## ordered AlAs$_{0.8}$Sb$_{0.2}$ (space group I$\bar{4}$m2), -0.5% biaxial strain in the (001) plane
HSEsol results
computed lowest direct band-gap energy E$_{dir}$: 1.835 eV

## ZrHfCa$_2$O$_6$ (space group Fm$\bar{3}$m), at 3 GPa
LDA results
remark: doubtful
hole eff. mass (directional harmonic avg.): 1.205 mₑ